DFT results

r2SCAN+rVV10 gives AuInSe2 (space group #121) a rms displacement at 298 K (Au, c) of 0.150 Å, a rms displacement at 298 K (Au, perpendicular to c) of 0.152 Å, a rms displacement at 298 K (In, c) of 0.184 Å, a rms displacement at 298 K (In, perpendicular to c) of 0.142 Å, a rms displacement at 298 K (Se, c) of 0.166 Å and a rms displacement at 298 K (Se, perpendicular to c) of 0.141 Å.